Simulation summary

1. uncovered (110) face of tungsten, Cl atom (bonded to 3 W of the surface) of reacted HCl (split into Cl (on W) and H (on W)), adsorbed at an areal density of 0.88/nm²: r2SCAN ΔSCF on r2SCAN+rVV10 geometries (remark: not checked against measurements; other products may be lower) core-level Cl 2p3/2 binding-energy shift (relative to Cl bonded to H in gaseous HCl, after adding the adsorbate-free surface's work function) -2.89 eV, initial-state part of the Cl 2p3/2 shift (relative to Cl bonded to H in gaseous HCl, after adding the adsorbate-free surface's work function) 1.49 eV, final-state (screening) part of the Cl 2p3/2 shift (relative to Cl bonded to H in gaseous HCl, after adding the adsorbate-free surface's work function) -4.38 eV
2. diamond cubic Si [Fd-3m], carbon interstitial defect, charge -1, spin 1/2, about Cs symmetry, nucleus: Si with 1 C at 1.76 Å and 2 Si at 2.28 Å, with the most spin: DFT-HSE06 (remark: the isotropic part lacks core polarization) isotropic ²⁹Si hyperfine coupling a -124 MHz, axial ²⁹Si hyperfine coupling b (A∥ = a + 2b) -42.0 MHz
3. ZrHfO₄ [P-1], erbium incorporated on the hafnium sublattice, atomically ordered alloy: DFT-r2SCAN Bader charge of the Er atom (defect charge +1) 2.19 e, Bader charge of the Er atom (defect charge -1) 2.20 e
4. polar orthorhombic (Pca21) Hf0.5Zr0.5O2 with La on 6.25% of the cation sites and compensating vacancies on 1.56% of the O sites, (001) film at -2% biaxial strain, one quasi-random Hf15Zr15La2O63 cell, uniform polarization reversal through the tetragonal structure: r2SCAN+rVV10 (remark: not checked against measurements; the tetragonal structure is distorted) switching barrier 63.2 meV per formula unit, energy of the reversed state relative to the start, with the dopants left in place 48.5 meV per formula unit, spontaneous polarization (half the charge switched along c) 51.7 μC/cm²
5. clean (100) facet of TiN, ordered monolayer of the amine C6H7N (R-NH2 → RNH2*, R = phenyl), coverage 4.48 molecules nm⁻², 2 per surface cell: optB88-vdW on rev-vdW-DF2 geometries (remark: not checked against measurements; noisy by about 0.05 eV) work function of the uncoated surface 3.19 eV
6. RuCl₂(CO)₃_ads + AlH₃_ads → RuCl(CO)₃_ads + AlH₃Cl_ads over Ru(0001): RPBE//rev-vdW-DF2 (remark: this method puts whole depositions too far uphill) reaction energy (each species adsorbed separately) -1.29 eV
7. amorphous SiO₂ with a methylated surface, used as a model of SiOCH, having 2.8 Si-CH₃ and 1.4 OH per square nanometer, reaction [C2H3O2]* + RuCpEt(CO)2 → [C2H3O2]Ru(C5H5)Et(CO)* + CO (RuCpEt(CO)2 = dicarbonyl(cyclopentadienyl)(ethyl)ruthenium) at a full inhibitor layer of acetic acid (bound by AcOH + OH* → C2H3O2* + H2O; 0.7 per nm²), surface cell area 1.45 nm²: rev-vdW-DF2//r2SCAN+rVV10 (remark: not checked against measurements; an unconfirmed saddle; one patch of a glass that a learned potential made; the slab may have a lower form) transition-state energy (relative to the separated reactants) 1.98 eV, activation barrier (from the adsorbed state) 2.51 eV
8. interstitial H near the Si(001)/Si₄O₅N₂ interface, 8.2 Å into the Si from interface 2, bonded to 2 Si at charge +1, bonded to 1 Si at charge -1: DFT-HSE06 (remark: one site in one model; this method missed its lab check; includes rebonding) mass-weighted displacement ΔQ between the charge states (+1/-1) 4.8 amu^½ Å
9. nitrogen incorporated in place of oxygen in the amorphous Ga₂O₃ network, charge +1, as N bonded to an O, with O bonded to Ga at 1.88 Å, Ga at 2.11 Å, and N bonded to Ga at 1.96 Å, Ga at 1.98 Å, Ga at 2.05 Å: DFT-r2SCAN (remark: a learned potential made the glass) O-N bond length 1.505 Å, highest harmonic wavenumber of the defect's atoms, with the host held 840 cm-1, Bader charge of that O -0.89 e, Bader charge of that N -0.95 e
10. Sn(NMe2)4 adsorbed on bare RuAl(110), molecular adsorption, coverage 1.00 nm⁻²: r2SCAN+rVV10 (remark: this method missed its lab check; partly dissociated, with a bond stretched by over 18%; at best metastable, as a reacted form is lower in r2SCAN+rVV10) adsorption energy (negative if bound) -3.42 eV
11. the aqueous cleavage of the Si-C bond of Si(CH2SiH3)F2-CH2SiH3 (a cluster model of SiC or SiCO) by F⁻, 3 further explicit waters, etchant at 1 mol/L, associative path: LC-ωPBE-D3(BJ)/SMD//B3LYP-D4 (remark: this method missed its lab check; B3LYP-D4 and ωB97M-V disagree, so the saddle may be misplaced) Gibbs energy barrier at 25 °C (largest rise from the reactants or any minimum reached first) 174.8 kJ/mol, log10 of the Eyring rate per bond in s⁻¹ (25 °C, 1 mol/L of etchant) -17.8
12. reaction Mo(N(CH3)2)4(g) + 8 O2(g) → Mo(s) + 8 CO2(g) + 12 H2(g) + 2 N2(g): r2SCAN+rVV10//rev-vdW-DF2 (remark: this method missed its lab check, putting depositions too far uphill) electronic reaction energy -27.41 eV, reaction free energy with each gas at 1 bar (200 °C) -37.06 eV, reaction free energy with each gas at 1 bar (300 °C) -38.62 eV, reaction free energy with each gas at 1 bar (400 °C) -40.21 eV
13. β-Si3N4 [P63/m], interstitial C, net spin 0 μB at charge +4 and 1 μB at charge +3: DFT-HSE06 (remark: an unsure charge correction; such values missed their lab check) emission width at 0 K (electron capture at charge +4) 0.63 eV
14. WSi2 [I4/mmm], (211) surface, outer planes as cut: Si/W/Si/Si at depths of 0.0/0.5/1.0/1.4 Å, axes: 3.2 × 3.2 × 7.9 Å: optB88-vdW//rev-vdW-DF2 (remark: not checked against measurements) work function 4.79 eV [observed: WSi2 (I4/mmm): work function = 4.7 eV (300 K)]
15. the gas-phase dissociative electron attachment e⁻ + RuMeCl2 → RuMeCl⁻ + Cl: r2SCAN-D4//ωB97X-D3(BJ) (remark: not checked against measurements) thermochemical threshold energy at 0 K 1.96 eV
16. hydrogenated a-Si containing 10 atomic percent hydrogen (represented by H₁₂Si₁₀₈), reaction Si-H + H2 → Si-H + H2 of one molecule with one Si-H bond, for a typical Si–H bond of 1.5 Å, d(Si–H) = 1.50 Å and d(Si–Si) = 2.38, 2.39, 2.41 Å at the attacked Si, departing H coordinated to 1 Si: transition-state theory on r2SCAN+rVV10 (remark: not checked against measurements; a learned potential made the glass; other bonds change too; some cells of the glass have a lower form; no tunnelling or back reaction) log10 of the rate per bond in s⁻¹ (in equilibrium with the gas at 1 bar, 400 °C) -11.6, log10 of the rate per bond in s⁻¹ (in equilibrium with the gas at 1 bar, 900 °C) -3.7